Formula, Method, Remark, Result
"P63/mmc VP(10-10) on Fm-3m Au(110), fit 2", r²SCAN+rVV10, -, work of separation 2.06 J/m²; shortest distance across 2.44 Å; contact potential -0.166 eV
"In (001) [I4/mmm] on a Pt2Si3 (10-10) [P6_3/mmc] substrate, fit 3", r²SCAN+rVV10, -, work of separation 1.47 J/m²; shortest distance across 2.61 Å; contact potential -0.916 eV
Pm-3m TbHg(110) on P-3m1 Mg3Nb6O11(11-20), r²SCAN+rVV10, this method failed a lab check: work of separation, work of separation 2.48 J/m²
"Bi3Se4 (0001) [R-3m] on a PdCu3 (100) [Pm-3m] substrate, fit 2", r²SCAN+rVV10, -, work of separation 1.62 J/m²; shortest distance across 2.36 Å; contact potential 0.00158 eV
P21/c As2Se3(010) on Fm-3m SrSe(100), r²SCAN+rVV10, -, work of separation 0.346 J/m²; shortest distance across 3.20 Å; interface dipole 0.387 eV
ScAlO3 (100) [Pnma] on a CdS (110) [F-43m] substrate, r²SCAN+rVV10, -, work of separation 0.661 J/m²; shortest distance across 2.18 Å; interface dipole -0.620 eV
MgF2 (110) [P4_2/mnm] on a MgH2 (110) [P4_2/mnm] substrate, r²SCAN+rVV10, -, work of separation 1.52 J/m²; shortest distance across 1.95 Å; interface dipole 0.412 eV
"Na (110) [Im-3m] on a NiGe (001) [Pnma] substrate, fit 3", r²SCAN+rVV10, -, work of separation 1.37 J/m²; shortest distance across 2.81 Å; contact potential -1.64 eV
P-3m1 NiTe2(0001) on C2/c Nb2O5(100), r²SCAN+rVV10, this method failed a lab check: work of separation, work of separation 0.345 J/m²
Fm-3m Al(110) on R-3m KNdTe2(10-14), r²SCAN+rVV10, this method failed a lab check: work of separation, work of separation 0.543 J/m²
InGaSb2 (100) [P-4m2] [zincblende (110)] on a MgPSe3 (0001) [R-3] substrate, r²SCAN+rVV10, -, work of separation 0.194 J/m²; shortest distance across 3.69 Å; interface dipole 0.0693 eV
"Ti5Si3 (10-10) [P6_3/mcm] on an Au (100) [Fm-3m] substrate, fit 4", r²SCAN+rVV10, -, work of separation 3.88 J/m²; shortest distance across 2.53 Å; contact potential -1.55 eV
Pm-3n Nb3Sn(100) on P43212 ZnP2(001), r²SCAN+rVV10, this method failed a lab check: work of separation, work of separation 2.85 J/m²
Re (0001) [P6_3/mmc] on an InSe (0001) [P-6m2] substrate, r²SCAN+rVV10, this method failed a lab check: work of separation, work of separation 0.943 J/m²
Sn (100) bonded to TiO2 (101) (anatase type), r²SCAN+rVV10, this method failed a lab check: a work of adhesion's change between two substrates, work of separation 0.440 J/m²; work of adhesion (at most twice the metal's surface energy) 0.442 J/m²; contact angle 105 degrees
ScTaO4 (010) [P2/c] on a Bi2Se3 (0001) [R-3m] substrate, r²SCAN+rVV10, -, work of separation 0.318 J/m²; shortest distance across 3.00 Å; interface dipole 0.196 eV
"TaSb2 (001) [C2/m] on an Ag (111) [Fm-3m] substrate, fit 2", r²SCAN+rVV10, -, work of separation 2.06 J/m²; shortest distance across 2.74 Å; contact potential -0.670 eV
Al (111) [Fm-3m] on a NiSi2 (111) [Fm-3m] substrate, r²SCAN+rVV10, -, work of separation 1.78 J/m²; shortest distance across 2.46 Å; contact potential -0.571 eV
"Cu (100) [Fm-3m] on a Co2Si (001) [Pnma] substrate, fit 3", r²SCAN+rVV10, -, work of separation 3.27 J/m²; shortest distance across 2.21 Å; contact potential -0.194 eV
SrF2 (111) [Fm-3m] on a Sb2TeSe2 (0001) [R3m] substrate, r²SCAN+rVV10, -, work of separation 0.255 J/m²; shortest distance across 3.63 Å
Al (110) [Fm-3m] on a NdHg (110) [Pm-3m] substrate, r²SCAN+rVV10, -, work of separation 1.84 J/m²; shortest distance across 2.73 Å; contact potential 0.750 eV
"P4/mmm TiAl(001) on P6/mmm TaB2(10-11), fit 3", r²SCAN+rVV10, -, work of separation 4.77 J/m²; shortest distance across 2.24 Å; contact potential 0.0901 eV
SrS (100) [Fm-3m] on a KMnF3 (100) [Pm-3m] substrate, r²SCAN+rVV10, -, work of separation 1.37 J/m²; shortest distance across 2.40 Å; interface dipole 0.537 eV
Ia-3 Dy2O3(110) on R-3m RbDyO2(10-14), r²SCAN+rVV10, -, work of separation 1.40 J/m²; shortest distance across 2.26 Å; interface dipole 0.665 eV
Co(0001) on Sc2Si2O7(111) (thortveitite structure), r²SCAN+rVV10, this method failed a lab check: a work of adhesion's change between two substrates, work of separation 1.16 J/m²; work of adhesion (at most twice the metal's surface energy) 1.16 J/m²; contact angle 123 degrees
AgGaSe2 (101) [I-42d] on a BaSnO3 (110) [Pm-3m] substrate, r²SCAN+rVV10, -, work of separation 0.631 J/m²; shortest distance across 1.88 Å; interface dipole 0.947 eV
InGaAs2 (112) [P-4m2] [zincblende (110)] on an AlO2H (100) [Pnma] substrate, r²SCAN+rVV10, -, work of separation 0.528 J/m²; shortest distance across 2.27 Å; interface dipole 0.875 eV
Ni3Sn4 (001) [C2/m] on a TaN (100) [Fm-3m] substrate, r²SCAN+rVV10, -, work of separation 1.97 J/m²; shortest distance across 1.99 Å; contact potential 1.33 eV
"ScPtSb (100) [F-43m] on a Si (100) [Fd-3m] substrate, fit 4", r²SCAN+rVV10, -, work of separation 2.14 J/m²; shortest distance across 2.32 Å; interface dipole -0.661 eV
TiAl (101) bonded to V-ended 211 MAX-type V2AlC (0001), r²SCAN+rVV10, -, work of separation 4.48 J/m²; work of adhesion (at most twice the metal's surface energy) 4.09 J/m²; contact angle 0 degrees; spacing 2.22 Å
"Fm-3m Al(110) on Fm-3m ZrO2(110), fit 3", r²SCAN+rVV10, this method failed a lab check: work of separation, work of separation 1.38 J/m²
PdTe (10-10) [P6_3/mmc] on a Ba2ZnSb2 (010) [Ibam] substrate, r²SCAN+rVV10, this method failed a lab check: work of separation, work of separation 0.815 J/m²